With r2SCAN+rVV10//rev-vdW-DF2, we obtain for the reaction SiH2Cl2* → SiHCl2* + H* on Si-terminated PtSi(011) (axes b < a < c) precovered with 3.8 CH2CHCH2 per nm² (lateral cell area: 1.58 nm²) (remark: the same calculation in rev-vdW-DF2 missed its lab check on clean surfaces' barriers) an activation barrier from the adsorbed reactant of 0.84 eV, a reverse activation barrier from the separately adsorbed products of 1.47 eV and an energy of the transition state relative to the gas-phase reactant of 0.39 eV.

With RPBE//rev-vdW-DF2, we obtain for Si₃H₈ on iPr-amd-precovered Co/Si-terminated CoSi(100) (1.3 iPr-amd/nm²) (1.56 nm² cell, iPr-amd: N,N'-diisopropylacetamidinate) (remark: the same calculation in rev-vdW-DF2 missed its lab check on clean surfaces; an adsorbate has partly split; an adsorbed state may be short-lived; it may split as it lands; the clean surface's cell may differ in width) a change in adsorption energy from the clean surface (positive if weaker) of 1.02 eV.

Calculations on an O atom (bonded to 1 In and 3 Zn at 1.98 to 2.27 Å) in amorphous In-Zn mixed oxide with a molar In-to-Zn ratio of 1:3 (defect-free, melt-quenched sample 5) with HSE06 on r2SCAN geometries (remark: such values missed their lab check; a learned potential made the glass) yield a quadrupole coupling C_Q of ¹⁷O of -2.35 MHz.

Calculations on an H atom (of a hydroxyl; nearest O at 0.964 and 2.33 Å; its O has Ga at 1.87 Å (which has 5 O), Ga at 1.98 Å (5 O)) at interstitial H (charge +1; as a hydroxyl; nearest metals Ga at 2.5 Å, Ga at 2.5 Å, Ga at 2.8 Å, Ga at 2.8 Å and In at 3.0 Å) in non-crystalline In–Ga–Zn oxide with [In]:[Ga]:[Zn] = 1:4:1 with LAK on r2SCAN geometries (remark: such values missed their lab check, which had only other elements; a learned potential made the glass) yield a quadrupole coupling C_Q of ²H of 0.305 MHz and a field-gradient asymmetry η of 0.04.

Calculations on the gas-phase dissociative ionization e⁻ + Hdmap → CH3CH(CH2)OH + NMe2⁺ (rearranged) + 2 e⁻ (parent molecule: 1-dimethylamino-2-propanol) with B2GP-PLYP-D3(BJ)//ωB97X-D3(BJ) (remark: this method's mean absolute error is over its lab check's limit) yield a thermochemical threshold energy at 0 K of 9.09 eV.

Calculations on the gas-phase ion-pair formation e⁻ + Co(EtCp)(OH) → Co(EtCp)⁺ + OH⁻ + e⁻ with ωB97M-V//ωB97X-D3(BJ) (remark: not checked against measurements) yield a thermochemical threshold energy at 0 K of 9.04 eV.

Calculations on a S_O-S_O pair in β-gallia (space group C2/m, #12) (charge +1, spin 1/2, on the O site with 3 Ga at a mean 1.91 Å and the O site with 3 Ga at a mean 1.91 Å, about Ci symmetry, nucleus: O with 3 Ga at 1.84 to 1.93 Å, 3.15 Å from the atom with the most spin, mean of 2 alike) with DD-PBE0 on HSE06 geometries (remark: this charge is never the stable one) yield an isotropic ¹⁷O hyperfine coupling a of -22.6 MHz, an axial ¹⁷O hyperfine coupling b (A∥ = a + 2b) of -4.30 MHz, a quadrupole coupling eQVzz/h of ¹⁷O of 6.85 MHz and a net spin on the atom (in its Voronoi cell) of 0.029 electrons.

Calculations on the encounter complex of IrCl(CO)₃ and (CH₃)₃CNH₂ in the gas-phase protolysis yielding Ir((CH₃)₃CNH)(CO)₃ and HCl (2S+1 = 1) with r2SCAN-D4//ωB97X-D3(BJ) (remark: not checked against measurements) yield an enthalpy at 298 K relative to the separated reactants of -46.7 kJ/mol.

With binary-encounter-Bethe (BEB) theory on Hartree-Fock orbitals with an ωB97M-V threshold, we obtain for gaseous Ti(OtBu)4 (name: tetrakis(tert-butoxo)titanium) (remark: not checked against measurements) a total electron-impact ionization cross section at 70 eV of 49.2 Å², a total electron-impact ionization cross section at 100 eV of 48.9 Å², a total electron-impact ionization cross section at 200 eV of 39.8 Å², a total electron-impact ionization cross section at 500 eV of 23.8 Å² and a total electron-impact ionization cross section at 1000 eV of 14.5 Å².

Calculations on Fe on C's site in 4H-SiC (space group P63mc) (4H polytype, quasi-cubic (k) C site, charge +1, 1 unpaired electron, Fe relaxed off the site, like an interstitial beside a vacancy, no free-carrier scattering, averaged over directions) with r2SCAN + T-matrix and Boltzmann transport (remark: this method missed its lab check on dopants that give free carriers; the defect's scattering is probably a little low; leaves out scattering by the defect's spin or reorientation; may not be converged in the phonon mesh; rough, as it's largely extrapolated to long waves) yield a lattice thermal conductivity at 300 K (1e21 defects/cm³) of 57.2 W/(m K).

With PBEsol on HSE06 geometries, we obtain for Mn on C's site in C (space group Fd-3m) (charge 0, spin 1/2, about D2d symmetry, nucleus: C with 3 C at 1.51 Å and 1 Mn at 1.76 Å, 1.76 Å from the atom with the most spin, mean of 4 alike) an isotropic ¹³C hyperfine coupling a of -15.5 MHz, an axial ¹³C hyperfine coupling b (A∥ = a + 2b) of -0.33 MHz and a net spin on the atom (in its Voronoi cell) of -0.012 electrons.

With r²SCAN, we obtain for an In atom (bonded to 5 O at 2.08 to 2.22 Å) (the higher in coupling of 2 such) in amorphous In-Zn mixed oxide with a molar In-to-Zn ratio of 5:1 (defect-free, melt-quenched sample 5) (remark: such values missed their lab check, which had only other elements; a learned potential made the glass) a quadrupole coupling C_Q of ¹¹⁵In of 271 MHz and a field-gradient asymmetry η of 0.34.